Within PBE0-D3(BJ)//ωB97X-D3(BJ), the gas-phase electron-impact dissociative ionization e + AlCl(OH₂) → AlCl⁺ + H₂O + 2e (remark: not checked against measurements) is found to have a thermochemical threshold energy at 0 K of 9.46 eV.